Formula	Space group	Case	Method	Result
tetragonal Nb₄N₃	I4/mmm	migration of the B interstitial, on the way B takes a site of N and pushes that atom out, at the highest saddle for diffusion in three dimensions, B next to 6 Nb, host N displaced off the lattice sites	r2SCAN	lower local-mode energy ħω_⊥ of boron transverse to the path (frozen host) 63 meV; higher B vibrational frequency ħω normal to the jump path in a rigid host lattice 121 meV
hexagonal Ti₂AlN	P6₃/mmc	B at a vacancy trap on the Al sublattice, B with 6 Al and 6 Ti neighbors	r2SCAN	energy quantum of the softest of the three localised boron vibrations with the host held fixed 17 meV; B LVM energy (middle of 3 modes, fixed host) 19 meV; highest of the three localised-mode energies of boron (frozen host) 34 meV